DFT results

PBE0 predicts that the (C_O–F_i) defect complex in monoclinic hafnia in P2_1/c (remark: C_O–F_i can rearrange into a lower defect; F_i can rearrange into a lower defect) has an Eb for C_O⁺ + F_i⁻ -> (C_O-F_i)⁰ (positive = bound) of 1.84 eV and an Eb for C_O²⁻ + F_i⁻ -> (C_O-F_i)³⁻ (positive = bound) of -0.17 eV.
DFT (r2SCAN) gives La on Zr's site next to Ti on Zr's site in monoclinic ZrO2 in P21/c an Eb for La_Zr⁰ + Ti_Zr⁰ -> (La_Zr-Ti_Zr)⁰ (positive = bound) of 0.59 eV, an Eb for La_Zr⁻ + Ti_Zr⁰ -> (La_Zr-Ti_Zr)⁻ (positive = bound) of 0.34 eV and an Eb for La_Zr⁻ + Ti_Zr⁻ -> (La_Zr-Ti_Zr)²⁻ (positive = bound) of 0.01 eV.
DFT (r2SCAN) predicts that the (C_Si–F_i) defect complex in alpha-quartz silica (remark: C_Si–F_i(0) can rearrange into a lower defect; C_Si–F_i can rearrange into a lower defect; F_i can rearrange into a lower defect) has an Eb for C_Si⁰ + F_i⁰ -> (C_Si-F_i)⁰ (positive = bound) of 0.99 eV.
hybrid DFT (HSE06) gives W on Hf's site next to a vacancy of Hf in HfZrO4 in Pc (an ordered alloy) (remark: W_Hf–v_Hf(-5) may not be converged; W_Hf–v_Hf can rearrange into a lower defect; v_Hf can rearrange into a lower defect; a level of W_Hf–v_Hf may be missing) an Eb for W_Hf⁻ + Vac_Hf⁴⁻ -> (W_Hf-Vac_Hf)⁵⁻ (positive = bound) of -0.34 eV.